Calculated properties

## TS of the ligand exchange BBr<sub>3</sub>(g) + SiCl(CH<sub>3</sub>)<sub>3</sub>(g) → BBr<sub>2</sub>Cl(g) + SiBr(CH<sub>3</sub>)<sub>3</sub>(g), S = 0 pathway
ωB97X-D3(BJ) results
B-Br distance (breaking bond): 2.05 Å
Mayer bond index of the breaking B···Br bond: 0.92
Si-Cl distance (breaking bond): 2.53 Å
Mayer bond index of the breaking Si···Cl bond: 0.47
length of the forming B–Cl bond: 1.89 Å
B–Cl Mayer bond order (forming bond): 0.91